DFT results

LAK predicts that a neutral Mg vacancy (next to 5 Mg and 3 Pt) in Mg5Pt2 in P-1 (28-atom cell) has a density of states within about 0.4 eV of the Fermi level of 0.337 states/eV per atom.